First-principles data

compound & space group & case & functional & mean density of states in a window of roughly ±0.2 eV centred on E$_F$ [states/eV per atom] & highest spin magnetic moment among all atomic sites [Bohr magnetons] \\
\hline
CrRu$_5$Al$_4$ & P4/mmm & (101) surface plane, 11.6 Å film & GGA-PBEsol & 0.745 & 0.000 \\